Computed values

Within r²SCAN, TiHfCSi in Pm, #6 is found to have an average distance from Ti to its 2 nearest neighbors of 2.152 Å.
Within r²SCAN, AlTiZrHfN in Amm2, #38 (1/1 SL) is found to have an average distance from Ti to its 2 nearest neighbors of 2.110 Å.